Simulation summary

| Compound | Symmetry | System | Theory | Remark | Result |
|---|---|---|---|---|---|
| amorphous Si2N2O | - | reaction Si-O + CH3OH → Si-OCH3 + H-O of one molecule with one Si-O bond, mean over 3 typical bonds | PBE0-D3(BJ) on r2SCAN+rVV10 geometries | barely checked against measurements; a learned potential made the glass; probably about 0.2 eV too low, to judge by coupled cluster on molecules; at some sites the attacked bond doesn't fully break; at some sites a higher saddle may lie on the way; at some sites it includes the molecule's move from another atom, where it may react more easily | Ea (from the molecule's lowest state next to the bond) 2.29 eV |
| C (carbon) | Fd3̄m, no. 227 | nearest-neighbor As_C–N_C pair, charge +1, spin 1/2, about Cs symmetry, nucleus: C with 4 C at 1.53 to 1.54 Å, 3.71 Å from the atom with the most spin, mean of 2 alike | HSE06 | - | isotropic HFCC for ¹³C 12.7 MHz; axial component b of the carbon-13 hyperfine tensor (A∥ = a + 2b) 1.31 MHz; net unpaired spin inside the atomic Voronoi polyhedron 0.010 electrons; PAW-sphere s spin population of the atom 0.002 electrons; spin-up minus spin-down p occupation in the atom's PAW sphere 0.005 electrons |
| Ba,Nb-codoped polar orthorhombic ZrO₂ (Pca2₁) with 6.25% Ba and 12.5% Nb on the cation sites | - | σ = 0, single SQS configuration, Zr₂₆Nb₄Ba₂O₆₄ | r2SCAN+rVV10 | not checked against measurements | ε∞ (mean) 5.24 |
| uncovered AlN (101̄0) crystal face | - | etch step CF4(g) → CF2 (on 1 N) + 2 F (each on 1 Al), with the surface's Al-N formed, and Al-N parted (CF4 breaking its C-F bond), in-plane cell area of 0.93 nm² | HSE06-D3(BJ)//r2SCAN+rVV10 | not checked against measurements; a lower path may exist; crowded by its periodic images | Ea (from the adsorbed state) 1.47 eV; saddle-point energy relative to the separated-reactant asymptote 1.19 eV; activation energy of the reverse reaction 6.43 eV; overall activation energy (maximum energy increase from any state to any subsequent state) 1.47 eV |
| Pb-doped 3C-SiC (F-43m) with 6.25% of the C sites substituted (3.0×10²¹ cm⁻³) | - | neutral dopants on a regular lattice, r2SCAN cell of the dopant-free crystal, SOC off | LAK on r2SCAN geometries | not checked against measurements; the doped cell is a semimetal; the valence band edge is ill-defined | doping-induced shift of the lowest sublevel of the split valence band edge -0.613 eV; spectral weight of the lowest VBM-derived level 61 %; energy shift upon doping of the second-lowest component of the split valence band maximum 1.487 eV; second-lowest-sublevel spectral weight of the split valence band edge Ev 31 % |
| a regular Si-Si bond with added 2 H near the interface of SiO2 on Si0.75Ge0.25(001) strained to Si | - | 1.6 Å into the Si0.75Ge0.25 from interface 1 | TASK | one site in one model; one charge is only metastable; the defect moves or rebonds away from this site; includes a wider rearrangement of the stack; its depth differs with its charge; the same calculation in HSE06 missed its lab check | (+1/0) charge transition level above the VBM of Si₀.₇₅Ge₀.₂₅ -0.89 eV |
| KTaO₃ crystallized in a perovskite lattice | - | (110) film at 0% biaxial strain, space group Pm-3m | HSE06 on r2SCAN+rVV10 geometries | not checked against measurements | calculated band gap 3.58 eV |
| CHCHCC* dissociating to C₂H₂* + C2* on Si/Ti-terminated C54 TiSi₂(131) in the a < b < c axis convention | - | - | RPBE//rev-vdW-DF2 | - | activation energy (Ea) relative to the adsorbed reactant state 1.88 eV |
| oxygen interstitial close to the amorphous Al₂O₃/amorphous SiO₂ interface | - | depth of 5.5 Å in amorphous Al₂O₃ from interface 2, 1 O neighbor(s) in charge state +2, 2 Al neighbor(s) in charge state -2, EF = E_VBM of a-Al₂O₃, referenced to molecular O₂ | HISS | one site in one model; the defect moves or rebonds away from this site; not converged with the cell's size; its depth differs with its charge; not checked against measurements | E_f (q = -2) 6.17 eV |
| rutile germanium dioxide | - | nearest-neighbor As_Ge–Si_Ge pair, charge 0, spin 1/2, about C2v symmetry, nucleus: Ge with 6 O at 1.87 to 1.92 Å, 2.93 Å from the atom with the most spin | DD-PBE0 on HSE06 geometries | this charge is never the stable one; the isotropic part lacks core polarization | a_iso(⁷³Ge) -21.5 MHz; anisotropic ⁷³Ge hyperfine coupling constant b (A∥ = a + 2b) 0.04 MHz |
| Ge (germanium) | - | nearest-neighbor C_Ge–V_Ge pair, at the measured lattice, charge -1, spin 1/2, about Cs symmetry, nucleus: Ge with 4 Ge at 2.44 to 2.48 Å, 3.55 Å from the atom with the most spin, mean of 2 alike | DD-PBE0 on HSE06 geometries | sensitive to the k-mesh | net unpaired spin inside the atomic Voronoi polyhedron 0.041 electrons |
| 4H-silicon carbide | - | Gd_C defect, 4H, C(k) site, charge state +2, 1 unpaired electron, off-center Gd, free-carrier scattering neglected, defect concentration 1×10²⁰ cm⁻³, directionally averaged | r2SCAN + T-matrix and Boltzmann transport | this method missed its lab check on dopants that give free carriers; leaves out scattering by the defect's spin or reorientation; may not be converged in the phonon mesh | lattice thermal conductivity at 300 K with defect scattering from the mass difference only 141 W/m·K |
| H abstraction step Mo((CH₃)₃CN)2Cl₂* → Mo(CH₃C(CH₂)(CH₃)N)((CH₃)₃CN)Cl₂* + H* on molybdenum(110) at an Cl precoverage of 6.8 nm⁻² | - | A = 1.75 nm² | rev-vdW-DF2 | this method missed its lab check on clean surfaces' barriers; a ligand has nearly left the adsorbed molecule | activation energy (Ea) relative to the adsorbed reactant state 0.92 eV |
| amorphous Ga-Zn oxide (Ga:Zn = 1:1) | - | Ga atom (bonded to 4 O; 3.81 Å from the defect) at interstitial H (charge +1; as a hydroxyl; nearest metals Ga at 2.4 Å, Zn at 2.7 Å, Ga at 2.8 Å, Zn at 2.8 Å and Ga at 3.4 Å) | r2SCAN | not checked against measurements; a learned potential made the glass; without the cell's charged background, about 0.2 eV higher per unit of positive charge; with the core hole its sign may differ | Ga 1s BE shift (initial state only) vs. mean Ga BE of the defect-free film 0.08 eV; ΔEB(Ga 1s, initial state) with respect to the same site in the defect-free cell 0.01 eV |
| PbZrO₃ (lead zirconate) | Pbam, no. 55 | Co_Zr defect | r2SCAN | this charge state isn't settled | Bader charge on Co for defect charge state q = +6 1.70 e; Bader charge on Co for defect charge state q = +1 1.74 e; Bader charge on Co for defect charge state q = 0 1.67 e; Bader charge on Co for defect charge state q = -1 1.67 e |
| Si vacancy defect near the (001) Si/HfO₂ interface | - | 1.6 Å into the Si from interface 2, the lower (001) face of Si against HfO2, at a site bonded to 4 Si | r2SCAN | one site in one model; a nearby site is lower; a lower state of another sort isn't counted; the defect moves or rebonds away from this site; includes a wider rearrangement of the stack; not converged with the cell's size; a charge may be bound only by the small cell; the same calculation in HSE06 missed its lab check | effective correlation energy U_eff at charge state 0 -0.78 eV |
| Ta(NtBu)(NEt2)3 adsorbed on Si(110), with one H on each top Si atom | - | 0.60 intact molecules per nm² | ωB97M-V//r2SCAN+rVV10 | not checked against measurements | binding energy to the surface (negative if bound) -0.99 eV |
| ordered Ga₀.₇₅Al₀.₂₅P | P4̄3m, no. 215 | Mn_Al defect, chemically ordered alloy | DD-RSH-CAM | this charge state isn't settled | minimum Mn–P interatomic distance in charge state +1 2.42 Å; off-centre displacement of the Mn atom at charge +1 0.02 Å; minimum Mn–P interatomic distance in charge state 0 2.44 Å; off-centre displacement of the Mn atom at charge 0 0.00 Å; minimum Mn–P interatomic distance in charge state -1 2.45 Å; off-centre displacement of the Mn atom at charge -1 0.00 Å |
| A-type lanthanum oxide | - | nearest-neighbor Ge_La–N_O pair, charge +1, spin 1/2, on the O site with 4 La at a mean 2.39 Å, about C1 symmetry, nucleus: La with 7 O at 2.34 to 2.88 Å and 1 N at 3.04 Å, 3.04 Å from the atom with the most spin | HSE06 | this charge is never the stable one; the isotropic part lacks core polarization | lanthanum-139 principal hyperfine constant closest to zero -11.4 MHz; intermediate-magnitude principal value of the ¹³⁹La hyperfine tensor -12.0 MHz; lanthanum-139 principal hyperfine constant Azz (largest in magnitude) -12.6 MHz |
| the aqueous cleavage of the Si-Cl bond of Si(SiH3)3-Cl (a cluster model of silicon after a halogen's etch) by NH3 | - | 3 further explicit waters, etchant at 1 mol/L, associative path | ωB97M-V/SMD//B3LYP-D4 | this method missed its lab check; no saddle was found, so a constrained structure stands in for it | ΔG_TS2 relative to the free reactants (Si-Cl breaking, T = 25 °C) 39.3 kJ mol⁻¹ |
| In-Ga-O in the amorphous phase (In:Ga at. ratio 1:1) | - | Ga atom (bonded to 4 O at 1.82 to 1.88 Å), quenched, defect-free, sample ID 5 | HSE06 on r2SCAN geometries | such values missed their lab check; a learned potential made the glass | ⁷¹Ga quadrupole coupling constant (C_Q) 35.0 MHz |
| GaAs(110) slab with each top Ga terminated by a single OH and each top As by a single H | - | Al atom (in C2H6Al; bonded to 2 C, and to 2 O of the surface) of the adsorbed product of the step O-H* + AlMe3 → O-AlMe2* + CH4, surface coverage 0.74 nm⁻² | r2SCAN ΔSCF on r2SCAN+rVV10 geometries | its lab check passed, but had no case like this; the surface is metastable, as it has a lower form; its calibration, in a metal, may not carry over; the product may have lower forms | Al 2p3/2 core-level binding energy (CLBE, from the surface's pre-adsorption vacuum level, aligned to one measured peak) 77.14 eV |
| the reaction Si3H8* → SiH3SiHSiH3* + H* on Co/Si-terminated CoSi(100) precovered with 13.7 Si per nm² | - | 1.17 nm² cell | harmonic transition-state theory on r2SCAN+rVV10//rev-vdW-DF2 | the same calculation in rev-vdW-DF2 missed its lab check on clean surfaces' barriers; the slab's lower magnetic state isn't used | log10 of the forward rate constant in s⁻¹ at 200 °C 8.1; log10 of the forward rate constant in s⁻¹ at 300 °C 8.8; log10 of the forward rate constant in s⁻¹ at 400 °C 9.3; log10 kb (s⁻¹ per site, unit coverages) at 300 °C -0.7; log10 of the reaction probability per gas-surface collision at 300 °C -3.2 |
| amorphous In-Zn oxide (In:Zn = 1:5) | - | O atom (neighbours Zn at 1.89 Å (which has 3 O), Zn at 1.94 Å (3 O), Zn at 1.99 Å (4 O), In at 2.23 Å (6 O); 3.45 Å from the defect) at an O vacancy (charge +2; the missing O was bonded to 4 Zn; nearest metals Zn at 2.1 Å, Zn at 2.5 Å, Zn at 2.6 Å, Zn at 2.7 Å and Zn at 3.7 Å), 1 eV broadening, energy scale calibrated to ZnO's measured peak | r2SCAN with half a core hole | such values missed their lab check; a learned potential made the glass; includes a lasting rearrangement of the glass | photon energy at which the O K-edge absorption cross section first reaches 0.25 Mb 531.75 eV; O K-edge XAS centroid (528–548 eV) 538.94 eV; O K-edge XAS peak position (1st of 3 peaks) 534.5 eV; absorption peak position E_peak at the O K edge (peak 2 of 3) 537.2 eV; O K-edge absorption peak energy (3rd of 3 peaks) 540.0 eV |
| hydroxylated (001) surface of anatase TiO₂ with 4.7 terminal OH groups per nm² | - | surface Ti atom (bonded to 6 O; 1.5 Å below the adsorbate-free surface's top heavy atom) beside intact adsorbed HfI4, surface coverage 0.78 nm⁻² | HSE06 ΔSCF on r2SCAN+rVV10 geometries | its lab check passed, but had no case like this; the real surface's full reconstruction is left out; its calibration, in a metal, may not carry over; less sure, as electrons probably drifted into a level that the hole pulls down; less sure for a transition metal in a compound | Ti 2p3/2 core-level binding energy (CLBE, from the surface's pre-adsorption vacuum level, aligned to one measured peak) 464.06 eV |
| Ni | Fm-3m | P migration by the interstitial mechanism, ferromagnetic, under 1 bar each of PH3 and H2, as if the solution stayed dilute and no compound formed | r2SCAN + harmonic transition-state theory on rescaled RPBE geometries and vibrations | not checked against measurements; this functional tends to overestimate metals' moments | common logarithm of the permeability coefficient in atoms per metre per second at 100 °C -14.8; common logarithm of the permeability coefficient in atoms per metre per second at 400 °C 2.4; common logarithm of the permeability coefficient in atoms per metre per second at 800 °C 10.6 |
| Ti substituting for Al at the Σ5 (210)[001] symmetric tilt grain boundary in CsCl-type NiAl | - | substituting on the most open Al site, one solute atom per 0.73 nm² | r2SCAN | not checked against measurements | impurity segregation energy with respect to a substitutional lattice site in bulk NiAl (negative if bound) -0.28 eV |
| the reaction Hf(MeCp)(NH)* → Hf(MeCp)* + NH* on Hf/N-terminated HfN(100) | - | - | RPBE//rev-vdW-DF2 | this method puts whole depositions too far uphill | ΔrE for separately adsorbed species 1.47 eV |
| Y adatom on Rh(111) | - | - | PBEsol | - | closest Rh separation at the diffusion saddle point (lowest-barrier hop) 2.51 Å; adatom height at the transition state of the easiest hop, relative to the clean surface's outermost atom 2.08 Å; Bader charge in the transition state (TS) of the easiest hop 1.40 e; magnitude of the adatom's Hirshfeld magnetic moment (spin only) at the easiest hop's transition state 0.00 μ_B |
| Ga-Zn-O in the amorphous phase (Ga:Zn at. ratio 5:1) | - | O atom (bonded to 3 Ga at 1.85 to 1.97 Å), quenched, defect-free, sample ID 4 | HSE06 on r2SCAN geometries | such values missed their lab check; a learned potential made the glass | nuclear quadrupole coupling constant C_Q of ¹⁷O 3.65 MHz |
| the reaction SiHCl3* → SiCl3* + H* on Si-terminated TaSi2(10-12) precovered with 7.9 Si per nm² | - | 1.53 nm² cell | harmonic transition-state theory on r2SCAN+rVV10//rev-vdW-DF2 | the same calculation in rev-vdW-DF2 missed its lab check on clean surfaces' barriers | log10 of the forward rate constant in s⁻¹ at 200 °C 5.6; log10 of the forward rate constant in s⁻¹ at 300 °C 6.7; log10 of the forward rate constant in s⁻¹ at 400 °C 7.4; log10 kb (s⁻¹ per site, unit coverages) at 300 °C 4.9; log10 of the reaction probability per gas-surface collision at 300 °C -5.4 |
| In-Ga-Zn oxide (amorphous, 1:2:1 metal atomic ratio) | - | O atom (of a hydroxyl; neighbours Ga at 1.85 Å (which has 4 O), Zn at 2.10 Å (4 O), Zn at 2.23 Å (3 O); H at 1.017 Å; 1.02 Å from the defect) at interstitial H (charge -1; as a hydroxyl; nearest metals Ga at 2.2 Å, Zn at 2.4 Å, Zn at 2.5 Å, Ga at 2.5 Å and Zn at 2.6 Å) | HSE06 ΔSCF on r2SCAN geometries | a learned potential made the glass; metals trap two of the electrons, and in HSE06 such forms are almost never as stable as charge +1; includes a lasting rearrangement of the glass; without the cell's charged background, about 0.2 eV higher per unit of positive charge | EB(O 1s) − ⟨EB(O 1s, defect-free film)⟩ 0.68 eV |